Relaxed structures from a DFT study of Nb on W's site at the 1/2⟨111⟩ 71° mixed dislocation in W (Im-3m)

They can include metastable forms and reference structures, such as a clean host or a free molecule. Learned potentials proposed many of the starting structures, and made any amorphous part.

The defect in the dipole's cell (NbW608), relaxed in PBEsol with the first 420 atoms held:
609
Lattice="37.532 0 -0.4553 1.2473 31.2353 0.4388 0 0 8.1959" pbc="T T T"
W 36.922 8.81 -0.157
W 33.022 10.916 -0.154
W 36.726 13.341 -0.213
W 33.29 2.059 -0.055
W 29.279 4.149 -0.1
W 21.42 4.219 -0.142
W 37.208 4.397 -0.07
W 25.363 6.362 -0.116
W 33.159 6.452 -0.11
W 17.566 6.561 -0.118
W 29.231 8.595 -0.12
W 21.526 8.669 -0.101
W 25.385 10.83 -0.106
W 17.797 11.057 -0.054
W 29.192 13.066 -0.135
W 21.614 13.177 -0.065
W 37.399 0.061 0.01
W 13.908 8.953 -0.039
W 6.756 9.249 0.12
W 10.371 11.446 0.058
W 6.653 13.708 0.131
W 2.994 11.273 0.212
W 3.523 6.744 0.343
W 3.838 2.419 0.469
W 7.911 0.322 0.568
W 7.907 4.784 0.565
W 15.943 0.062 0.672
W 11.978 2.424 0.666
W 35.546 11.012 0.735
W 35.432 15.554 0.689
W 24.043 4.155 0.781
W 31.907 4.207 0.823
W 16.131 4.413 0.751
W 27.957 6.356 0.797
W 20.171 6.474 0.792
W 35.771 6.537 0.798
W 12.288 6.76 0.789
W 24.091 8.611 0.802
W 31.803 8.641 0.783
W 16.423 8.842 0.838
W 27.934 10.818 0.79
W 20.313 10.959 0.836
W 24.13 13.098 0.822
W 31.718 13.124 0.751
W 35.968 2.169 0.872
W 12.826 11.303 0.92
W 16.62 13.393 0.892
W 16.709 17.959 0.935
W 9.076 9.259 1.008
W 9.16 13.718 0.997
W 12.926 15.843 0.955
W 9.161 18.182 1.005
W 5.337 20.39 1.029
W 12.977 20.359 0.983
W 1.452 22.523 1.033
W 9.16 22.655 1.008
W 13.052 24.835 1.013
W 5.264 24.85 1.003
W 1.271 26.945 0.972
W 9.16 27.111 1.008
W 5.193 29.272 0.968
W 13.122 29.267 1.047
W 5.451 11.428 1.072
W 1.678 13.475 1.123
W 5.385 15.907 1.051
W 1.591 18.018 1.079
W 1.912 8.925 1.174
W 2.36 4.516 1.311
W 6.277 6.861 1.318
W 2.561 0.18 1.399
W 6.558 2.53 1.437
W 37.383 29.07 1.386
W 10.575 0.283 1.526
W 37.806 20.226 1.523
W 37.581 24.701 1.46
W 14.682 2.297 1.61
W 10.719 4.663 1.593
W 34.229 13.221 1.635
W 37.92 15.684 1.569
W 26.66 4.128 1.707
W 18.784 4.309 1.671
W 34.549 4.293 1.742
W 22.768 6.404 1.702
W 30.556 6.389 1.712
W 14.949 6.658 1.708
W 26.66 8.584 1.707
W 18.968 8.748 1.732
W 34.368 8.715 1.682
W 30.483 10.849 1.685
W 22.843 10.88 1.731
W 26.659 13.057 1.709
W 11.452 9.096 1.848
W 15.3 11.17 1.795
W 19.111 13.28 1.779
W 15.421 15.735 1.838
W 7.911 11.514 1.931
W 11.654 13.638 1.864
W 7.902 15.95 1.929
W 11.69 18.141 1.892
W 15.507 20.279 1.878
W 7.886 20.421 1.924
W 4.017 22.598 1.932
W 11.729 22.629 1.912
W 7.863 24.883 1.917
W 3.912 27.032 1.891
W 11.777 27.084 1.933
W 7.839 29.327 1.903
W 4.376 9.074 2.019
W 4.16 13.613 1.998
W 4.102 18.114 1.963
W 15.78 29.173 1.978
W 0.517 11.131 2.072
W 0.861 6.637 2.158
W 35.952 31.177 2.249
W 5.245 0.282 2.342
W 1.129 2.289 2.257
W 5.096 4.655 2.27
W 9.261 2.533 2.429
W 13.256 0.18 2.469
W 17.369 2.176 2.541
W 9.531 6.867 2.54
W 36.726 13.341 2.519
W 32.94 15.429 2.542
W 36.627 17.897 2.471
W 29.279 4.149 2.632
W 21.42 4.219 2.59
W 13.451 4.529 2.555
W 25.363 6.362 2.616
W 33.159 6.452 2.622
W 17.566 6.561 2.614
W 29.231 8.595 2.612
W 21.526 8.669 2.631
W 36.922 8.81 2.575
W 25.385 10.83 2.626
W 33.022 10.916 2.578
W 29.192 13.066 2.597
W 37.399 0.061 2.742
W 33.29 2.059 2.677
W 37.208 4.397 2.662
W 13.908 8.953 2.693
W 17.797 11.057 2.678
W 21.614 13.177 2.667
W 14.137 13.515 2.74
W 17.91 15.619 2.723
W 10.371 11.446 2.79
W 10.42 15.925 2.807
W 14.206 18.062 2.78
W 6.628 18.173 2.849
W 10.435 20.409 2.82
W 6.588 22.644 2.835
W 14.294 22.57 2.815
W 2.66 24.786 2.824
W 10.456 24.877 2.831
W 6.541 27.09 2.815
W 2.529 29.18 2.769
W 10.478 29.326 2.844
W 6.756 9.249 2.852
W 2.994 11.273 2.944
W 6.653 13.708 2.863
W 2.88 15.809 2.904
W 2.798 20.323 2.869
W 14.401 27.02 2.856
W 3.523 6.744 3.075
W 3.838 2.419 3.201
W 7.911 0.322 3.3
W 7.907 4.784 3.297
W 15.943 0.062 3.404
W 11.978 2.424 3.398
W 35.432 15.554 3.421
W 24.043 4.155 3.513
W 16.131 4.413 3.483
W 27.957 6.356 3.529
W 20.171 6.474 3.524
W 35.771 6.537 3.53
W 12.288 6.76 3.521
W 24.091 8.611 3.534
W 31.803 8.641 3.515
W 27.934 10.818 3.522
W 35.546 11.012 3.467
W 31.718 13.124 3.483
W 35.968 2.169 3.604
W 31.907 4.207 3.555
W 16.423 8.842 3.57
W 20.313 10.959 3.568
W 24.13 13.098 3.554
W 16.62 13.393 3.624
W 9.076 9.259 3.741
W 12.826 11.303 3.652
W 9.16 13.718 3.729
W 12.926 15.843 3.687
W 16.709 17.959 3.667
W 9.161 18.182 3.737
W 12.977 20.359 3.715
W 9.16 22.655 3.74
W 13.052 24.835 3.745
W 5.264 24.85 3.735
W 1.271 26.945 3.704
W 9.16 27.111 3.74
W 5.193 29.272 3.7
W 5.451 11.428 3.804
W 5.385 15.907 3.783
W 1.591 18.018 3.811
W 5.337 20.39 3.761
W 1.452 22.523 3.765
W 13.122 29.267 3.779
W 1.912 8.925 3.906
W 1.678 13.475 3.855
W 2.36 4.516 4.043
W 6.277 6.861 4.05
W 2.561 0.18 4.131
W 37.383 29.07 4.118
W 6.558 2.53 4.169
W 37.581 24.701 4.192
W 10.576 0.283 4.258
W 14.682 2.297 4.342
W 10.719 4.663 4.325
W 37.92 15.684 4.301
W 37.806 20.226 4.255
W 26.66 4.128 4.439
W 18.784 4.309 4.403
W 22.768 6.404 4.434
W 30.556 6.389 4.444
W 14.949 6.658 4.44
W 26.66 8.584 4.439
W 34.368 8.715 4.414
W 30.483 10.849 4.417
W 26.659 13.057 4.441
W 34.229 13.221 4.367
W 34.549 4.293 4.474
W 18.968 8.748 4.464
W 22.843 10.88 4.463
W 15.3 11.17 4.526
W 19.111 13.28 4.511
W 11.452 9.096 4.58
W 11.655 13.638 4.596
W 15.421 15.735 4.57
W 11.69 18.141 4.624
W 15.507 20.279 4.61
W 11.729 22.629 4.644
W 7.863 24.883 4.649
W 3.912 27.032 4.623
W 7.839 29.327 4.635
W 7.911 11.514 4.663
W 4.16 13.613 4.73
W 7.902 15.95 4.661
W 4.102 18.114 4.695
W 7.886 20.421 4.656
W 4.017 22.598 4.664
W 11.777 27.084 4.665
W 15.78 29.173 4.71
W 4.376 9.074 4.751
W 0.517 11.131 4.804
W 0.861 6.637 4.89
W 1.129 2.289 4.989
W 5.096 4.655 5.002
W 35.952 31.177 4.981
W 5.245 0.282 5.074
W 13.256 0.18 5.201
W 9.261 2.533 5.161
W 36.627 17.897 5.203
W 17.369 2.176 5.273
W 21.42 4.219 5.322
W 13.451 4.529 5.287
W 25.363 6.362 5.348
W 17.566 6.561 5.346
W 9.53 6.866 5.272
W 29.231 8.595 5.344
W 36.922 8.81 5.307
W 33.022 10.916 5.31
W 29.192 13.066 5.329
W 36.726 13.341 5.251
W 32.94 15.429 5.274
W 33.29 2.059 5.409
W 29.279 4.149 5.364
W 37.207 4.397 5.394
W 33.159 6.452 5.354
W 21.526 8.669 5.363
W 13.908 8.953 5.425
W 25.385 10.83 5.358
W 17.797 11.057 5.41
W 21.614 13.177 5.399
W 37.399 0.061 5.474
W 10.371 11.446 5.522
W 14.137 13.515 5.472
W 17.91 15.619 5.455
W 10.42 15.925 5.539
W 14.206 18.062 5.511
W 14.294 22.57 5.547
W 6.541 27.09 5.547
W 2.529 29.18 5.501
W 6.756 9.249 5.584
W 6.653 13.708 5.595
W 2.88 15.809 5.636
W 6.628 18.173 5.581
W 2.798 20.323 5.601
W 10.435 20.409 5.552
W 6.588 22.644 5.567
W 2.66 24.786 5.556
W 10.456 24.877 5.563
W 14.401 27.02 5.588
W 10.478 29.326 5.576
W 2.994 11.273 5.676
W 3.523 6.744 5.807
W 3.838 2.419 5.933
W 7.911 0.322 6.032
W 7.907 4.784 6.029
W 15.943 0.062 6.136
W 11.978 2.424 6.13
W 24.043 4.155 6.245
W 16.131 4.413 6.215
W 31.803 8.641 6.246
W 35.546 11.012 6.199
W 31.718 13.124 6.215
W 35.432 15.554 6.153
W 35.968 2.169 6.336
W 31.907 4.207 6.287
W 27.957 6.356 6.261
W 20.171 6.474 6.256
W 35.771 6.537 6.262
W 12.288 6.76 6.253
W 24.091 8.611 6.266
W 16.423 8.842 6.302
W 27.934 10.818 6.254
W 20.313 10.959 6.3
W 24.13 13.098 6.286
W 12.826 11.303 6.384
W 16.62 13.393 6.356
W 12.926 15.843 6.419
W 16.709 17.959 6.399
W 12.977 20.359 6.447
W 1.271 26.945 6.436
W 5.193 29.272 6.432
W 9.076 9.26 6.472
W 5.451 11.428 6.536
W 9.16 13.718 6.46
W 5.385 15.907 6.515
W 1.591 18.018 6.543
W 9.161 18.182 6.469
W 5.337 20.39 6.493
W 1.452 22.523 6.497
W 9.16 22.655 6.472
W 13.052 24.835 6.477
W 5.264 24.85 6.467
W 9.16 27.111 6.472
W 13.122 29.267 6.511
W 1.912 8.925 6.638
W 1.678 13.475 6.587
W 2.36 4.516 6.775
W 6.277 6.861 6.782
W 2.561 0.18 6.863
W 6.558 2.53 6.901
W 37.581 24.701 6.924
W 37.383 29.07 6.85
W 10.575 0.283 6.99
W 37.92 15.684 7.033
W 37.806 20.226 6.987
W 14.682 2.297 7.074
W 18.784 4.309 7.135
W 10.719 4.663 7.057
W 34.368 8.715 7.146
W 30.483 10.849 7.149
W 34.229 13.221 7.099
W 26.66 4.128 7.171
W 34.549 4.293 7.206
W 22.768 6.404 7.166
W 30.556 6.389 7.176
W 14.949 6.658 7.172
W 26.66 8.584 7.171
W 18.968 8.748 7.196
W 22.843 10.88 7.195
W 26.659 13.057 7.173
W 19.111 13.28 7.243
W 11.452 9.096 7.312
W 15.3 11.17 7.259
W 11.654 13.638 7.328
W 15.421 15.735 7.302
W 15.507 20.279 7.342
W 7.911 11.514 7.395
W 7.902 15.95 7.393
W 4.102 18.114 7.427
W 11.69 18.141 7.356
W 7.886 20.421 7.388
W 4.017 22.598 7.396
W 11.729 22.629 7.376
W 7.863 24.883 7.381
W 3.912 27.032 7.355
W 11.777 27.084 7.397
W 15.78 29.173 7.442
W 7.839 29.327 7.367
W 4.376 9.074 7.483
W 0.517 11.131 7.536
W 4.16 13.613 7.462
W 0.861 6.637 7.622
W 1.129 2.289 7.721
W 5.096 4.655 7.734
W 35.952 31.177 7.713
W 5.245 0.282 7.806
W 13.256 0.18 7.933
W 9.261 2.532 7.893
W 36.627 17.897 7.935
W 17.369 2.176 8.005
W 13.451 4.529 8.019
W 9.531 6.866 8.004
W 32.94 15.429 8.006
W 14.137 13.515 8.204
W 17.91 15.619 8.187
W 14.206 18.062 8.244
W 2.529 29.18 8.234
W 10.42 15.925 8.271
W 6.628 18.173 8.313
W 2.798 20.323 8.333
W 10.435 20.409 8.284
W 6.588 22.644 8.299
W 14.294 22.57 8.279
W 2.66 24.786 8.288
W 10.456 24.877 8.295
W 14.401 27.02 8.32
W 6.541 27.09 8.279
W 10.478 29.326 8.308
W 2.88 15.809 8.368
W 25.342 1.913 -0.13
Nb 26.356 24.349 0.174
W 22.368 26.709 0.158
W 22.565 31.058 0.245
W 26.561 28.709 0.286
W 30.733 26.588 0.447
W 30.577 30.959 0.372
W 34.693 28.951 0.457
W 35.303 20.108 0.642
W 34.96 24.602 0.555
W 20.04 2.066 0.736
W 31.661 17.627 0.716
W 31.44 22.168 0.692
W 27.981 1.913 0.811
W 27.919 15.287 0.784
W 27.911 19.718 0.784
W 20.399 15.503 0.876
W 24.164 17.596 0.85
W 20.519 20.068 0.919
W 24.363 22.137 0.869
W 16.852 22.491 0.982
W 20.869 24.58 1.008
W 17.037 26.93 1.043
W 25.103 26.581 1.123
W 21.139 28.942 1.103
W 25.245 30.956 1.188
W 29.269 28.717 1.282
W 33.26 31.061 1.316
W 29.552 24.388 1.398
W 33.463 26.724 1.404
W 33.907 22.314 1.539
W 34.142 17.764 1.59
W 30.368 19.815 1.641
W 22.698 1.971 1.667
W 30.627 1.968 1.747
W 30.436 15.331 1.663
W 26.661 17.516 1.717
W 26.731 21.947 1.716
W 22.893 15.393 1.758
W 19.2 17.845 1.822
W 22.992 19.933 1.794
W 19.396 22.397 1.876
W 23.532 24.478 1.923
W 15.65 24.765 1.923
W 19.689 26.826 1.963
W 23.844 28.811 2.045
W 19.877 31.177 2.042
W 27.91 30.919 2.147
W 27.924 26.465 2.155
W 31.986 28.824 2.247
W 36.145 26.841 2.329
W 36.43 22.428 2.416
W 32.302 24.496 2.371
W 32.825 19.967 2.502
W 25.341 1.913 2.602
W 25.4 15.311 2.639
W 29.168 17.529 2.582
W 29.058 21.998 2.592
W 21.682 17.722 2.706
W 25.446 19.781 2.658
W 18.023 20.182 2.768
W 21.909 22.285 2.755
W 18.253 24.678 2.831
W 26.295 24.371 2.928
W 22.368 26.709 2.89
W 18.452 29.063 2.905
W 26.563 28.709 3.018
W 22.565 31.059 2.976
W 30.577 30.96 3.105
W 30.733 26.589 3.179
W 34.693 28.951 3.189
W 34.96 24.602 3.287
W 31.661 17.627 3.448
W 35.303 20.108 3.374
W 31.44 22.167 3.425
W 27.981 1.913 3.543
W 20.04 2.065 3.468
W 27.919 15.287 3.516
W 27.911 19.719 3.517
W 20.399 15.503 3.608
W 24.164 17.595 3.582
W 24.364 22.14 3.602
W 20.518 20.068 3.651
W 16.852 22.491 3.714
W 20.87 24.581 3.739
W 17.036 26.93 3.775
W 21.138 28.943 3.834
W 25.101 26.58 3.852
W 25.244 30.957 3.919
W 29.266 28.713 4.013
W 33.261 31.061 4.048
W 29.549 24.385 4.13
W 33.463 26.724 4.135
W 34.142 17.764 4.322
W 33.907 22.314 4.27
W 22.698 1.972 4.399
W 30.436 15.331 4.395
W 26.661 17.517 4.449
W 30.368 19.814 4.373
W 26.741 21.961 4.436
W 30.627 1.968 4.479
W 22.893 15.393 4.49
W 22.992 19.933 4.526
W 19.199 17.845 4.554
W 19.396 22.397 4.608
W 23.527 24.479 4.655
W 15.65 24.765 4.655
W 19.689 26.826 4.695
W 23.842 28.814 4.778
W 19.877 31.177 4.774
W 27.918 26.46 4.88
W 27.911 30.918 4.879
W 31.986 28.825 4.979
W 36.43 22.428 5.148
W 32.302 24.495 5.102
W 36.146 26.841 5.062
W 32.825 19.967 5.234
W 25.342 1.913 5.334
W 29.168 17.528 5.314
W 29.062 21.997 5.326
W 25.4 15.311 5.371
W 21.682 17.722 5.437
W 25.444 19.782 5.386
W 18.023 20.182 5.5
W 21.912 22.284 5.486
W 26.294 24.359 5.612
W 18.253 24.678 5.563
W 22.368 26.712 5.62
W 18.452 29.063 5.637
W 26.559 28.71 5.748
W 22.565 31.059 5.708
W 30.578 30.962 5.836
W 30.735 26.588 5.908
W 34.693 28.951 5.921
W 34.961 24.602 6.019
W 35.303 20.108 6.106
W 20.04 2.065 6.2
W 27.919 15.287 6.249
W 31.661 17.627 6.18
W 27.91 19.721 6.247
W 31.441 22.168 6.159
W 27.981 1.913 6.275
W 20.399 15.503 6.34
W 24.164 17.596 6.314
W 24.369 22.146 6.336
W 20.519 20.068 6.383
W 16.852 22.491 6.446
W 20.873 24.58 6.471
W 17.037 26.93 6.507
W 25.104 26.57 6.583
W 21.138 28.943 6.566
W 29.266 28.712 6.745
W 25.245 30.956 6.652
W 33.261 31.061 6.78
W 29.548 24.389 6.86
W 33.463 26.724 6.867
W 33.908 22.314 7.003
W 22.698 1.971 7.131
W 30.436 15.331 7.127
W 34.142 17.764 7.054
W 30.368 19.813 7.105
W 30.628 1.969 7.211
W 22.893 15.394 7.222
W 26.66 17.517 7.181
W 26.743 21.938 7.159
W 19.2 17.845 7.286
W 22.992 19.933 7.257
W 19.397 22.396 7.34
W 23.519 24.477 7.385
W 15.649 24.765 7.387
W 19.69 26.826 7.427
W 23.843 28.814 7.51
W 19.877 31.177 7.506
W 27.94 26.49 7.604
W 27.91 30.918 7.611
W 31.986 28.824 7.71
W 32.303 24.495 7.835
W 36.146 26.841 7.794
W 36.43 22.428 7.88
W 29.168 17.529 8.046
W 32.825 19.967 7.966
W 25.4 15.311 8.103
W 25.444 19.78 8.12
W 29.054 22.002 8.06
W 21.682 17.722 8.17
W 18.023 20.182 8.232
W 21.91 22.283 8.218
W 18.254 24.678 8.295
W 18.452 29.063 8.369
